{"formula": "Rh(110) on ZrSi2(010), lattice match 2", "xc": "r²SCAN+rVV10", "work of separation [J/m²]": 5.58, "shortest distance across [Å]": 2.30, "contact potential [eV]": -0.824}
{"formula": "GaN covered by a-BScO3", "xc": "r2SCAN", "remark": "a learned potential made the glass", "insulator density [g/cm³]": 2.60, "insulator's optical permittivity": 2.93}
{"formula": "LiH(100) on orthorhombic perovskite BaTiO3(100)", "xc": "r²SCAN+rVV10", "work of separation [J/m²]": 1.54, "shortest distance across [Å]": 1.95, "interface dipole [eV]": -0.416}
{"formula": "Fm-3m MgS(100) on I4/mmm Ca2ZnN2(001)", "xc": "r²SCAN+rVV10", "work of separation [J/m²]": 1.31, "shortest distance across [Å]": 2.42, "interface dipole [eV]": 3.26}
{"formula": "N-terminated Ta2N(0001)/W(110) interface", "xc": "r²SCAN+rVV10", "work of separation [J/m²]": 4.11, "work of adhesion (at most twice the metal's surface energy) [J/m²]": 4.11, "contact angle [degrees]": 87.1, "spacing [Å]": 1.36}
{"formula": "BiMgZnInO6", "sg": "#146", "xc": "r2SCAN", "formation energy [eV per atom]": -1.71}
{"formula": "RbCl(110) on Si(110), lattice match 2", "xc": "r²SCAN+rVV10", "work of separation [J/m²]": 0.382, "shortest distance across [Å]": 2.26, "interface dipole [eV]": -2.49}
{"formula": "LaZn5(10-10)/Ge(100), lattice match 2", "xc": "r²SCAN+rVV10 with HSE06 band edges", "remark": "this method failed a lab check: a barrier's change between two metals on one substrate", "electron barrier [eV]": 0.633, "hole barrier [eV]": 0.0383}
{"formula": "V2SiO4", "sg": "#227", "case": "partner: Au(111)", "xc": "r2SCAN", "work of adhesion to Au(111) by r2SCAN [J/m²]": 1.65, "wetting ratio with Au(111) by r2SCAN": 0.96, "energy of the interface with Au(111) by r2SCAN [J/m²]": 1.31}
{"formula": "Zr3P", "sg": "#62", "xc": "r2SCAN", "shear modulus [GPa]": 61, "Young's modulus [GPa]": 157}
{"formula": "Fm-3m Au(111) on Pnma SnSe(100)", "xc": "r²SCAN+rVV10 with HSE06 band edges", "remark": "this method failed a lab check: a barrier's change between two metals on one substrate", "electron barrier [eV]": 0.618, "hole barrier [eV]": 0.365}
{"formula": "BiOBr on MoO3", "xc": "r²SCAN+rVV10 with HSE06 band edges", "remark": "this method failed a lab check: barrier for holes", "hole barrier from the lower sheet into the upper [eV]": -1.68}
{"formula": "MnTiN2", "sg": "#123", "case": "partner: MgO(001)", "xc": "r²SCAN+rVV10", "work of adhesion to MgO(001) by r2SCAN+rVV10 [J/m²]": 2.06, "wetting ratio with MgO(001) by r2SCAN+rVV10": 0.72}
{"formula": "ScPt(110)/tetragonal GeO2(100)", "xc": "r²SCAN+rVV10 with HSE06 band edges", "remark": "this method failed a lab check: a barrier's change between two metals on one substrate", "electron barrier [eV]": 0.151, "hole barrier [eV]": 3.60}
{"formula": "Cu(111) on Mo2N(100) (anti-anatase structure)", "xc": "r²SCAN+rVV10", "work of separation [J/m²]": 3.07, "work of adhesion (at most twice the metal's surface energy) [J/m²]": 3.07, "contact angle [degrees]": 48.8, "spacing [Å]": 2.31}
{"formula": "DyNi2Si2", "sg": "#139", "xc": "r2SCAN", "formation energy [eV per atom]": -0.89}
{"formula": "PrMg(100)/SrO(100)", "xc": "r²SCAN+rVV10 with HSE06 band edges", "remark": "this method failed a lab check: a barrier's change between two metals on one substrate; 4f levels left out", "electron barrier [eV]": 0.837, "hole barrier [eV]": 3.94}
{"formula": "Ti5Si3(10-10)/AlSb(110)", "xc": "r²SCAN+rVV10 with HSE06 band edges", "remark": "this method failed a lab check: a barrier's change between two metals on one substrate", "electron barrier [eV]": 1.10, "hole barrier [eV]": 0.453}
{"formula": "Na2TiMn2As2O2", "sg": "#139", "xc": "r2SCAN", "magnetic moment [μB per atom]": 0.00}
{"formula": "Ga(001)/cubic C(111)", "xc": "r²SCAN+rVV10 with HSE06 band edges", "remark": "this method failed a lab check: a barrier's change between two metals on one substrate", "electron barrier [eV]": 3.86}
{"formula": "monolayer MoSSe (Se side down) on VS2", "xc": "r²SCAN+rVV10 with HSE06 band edges", "remark": "this method failed a lab check: a barrier's change between two contacts, against spectra", "electron barrier [eV]": 1.68, "hole barrier [eV]": 0.269}
{"formula": "WSe2(0001) on AgScO2(0001)", "xc": "r²SCAN+rVV10", "work of separation [J/m²]": 0.922, "shortest distance across [Å]": 2.47, "interface dipole [eV]": 0.0858}
{"formula": "Mg(10-10) on Cr5B3(112)", "xc": "r²SCAN+rVV10", "work of separation [J/m²]": 2.90, "shortest distance across [Å]": 2.38, "contact potential [eV]": -1.30}
{"formula": "4H-SiC covered by a-SiO1.22N0.52", "xc": "r²SCAN with hybrid band edges", "remark": "a learned potential made the glass", "hole barrier [eV]": 0.978}
{"formula": "MgO(100) on CuCl(110)", "xc": "r²SCAN+rVV10", "work of separation [J/m²]": 0.247, "shortest distance across [Å]": 2.86, "interface dipole [eV]": 0.0443}
{"formula": "I4/mcm FeSn2(100) on P63mc ZnO(10-10)", "xc": "r²SCAN+rVV10 with HSE06 band edges", "remark": "this method failed a lab check: a barrier's change between two metals on one substrate", "electron barrier [eV]": -0.00265, "hole barrier [eV]": 2.52}
{"formula": "P63/mmc Ti2InN(0001) on F-43m BeTe(110)", "xc": "r²SCAN+rVV10 with HSE06 band edges", "remark": "this method failed a lab check: a barrier's change between two metals on one substrate", "electron barrier [eV]": 0.952, "hole barrier [eV]": 1.43}
{"formula": "SrTl(111) on LaB6(111)", "xc": "r²SCAN+rVV10", "work of separation [J/m²]": 1.46, "shortest distance across [Å]": 2.52, "contact potential [eV]": -0.434}
{"formula": "In0.3125Ga0.6875As0.75Sb0.25/In0.125Al0.6875Ga0.1875As0.625Sb0.375 on InP(001)", "xc": "HSE06+SOC", "electron barrier from the first layer into the second [eV]": 0.845, "hole barrier from the first layer into the second [eV]": 0.215, "calculated first layer's gap [eV]": 0.495, "calculated second layer's gap [eV]": 1.55}
{"formula": "TiN(100) on Ni3C(10-14)", "xc": "r²SCAN+rVV10", "work of separation [J/m²]": 3.03, "shortest distance across [Å]": 1.82, "contact potential [eV]": -1.48}
{"formula": "KCl(100)/BaMg2Bi2(0001) stack", "xc": "r²SCAN+rVV10 with HSE06 band edges", "valence offset (film less substrate) [eV]": -4.98, "conduction offset (film less substrate) [eV]": 1.04}
{"formula": "SrHCl(001) on PbS(100)", "xc": "r²SCAN+rVV10", "work of separation [J/m²]": 0.461, "shortest distance across [Å]": 2.92, "interface dipole [eV]": 0.333}